Simulation summary

We ran r²SCAN+rVV10 on rescaled r²SCAN geometries on interstitial phosphorus diffusion in orthorhombic MoN (Pnma) (in its equilibrium configuration P kicks out a host N atom and occupies its site) (remark: not checked against measurements; the small cell strains the interstitial, raising its energy; the small cell strains the saddle, raising its energy; a lower path may have been missed; reaching this path from the most stable site may cost more) and found that its Em in the (100) plane (w/o ZPE) is 3.29 eV and its energy barrier to diffusion parallel to the (100) plane with zero-point vibrational energy from r2SCAN is 3.27 eV.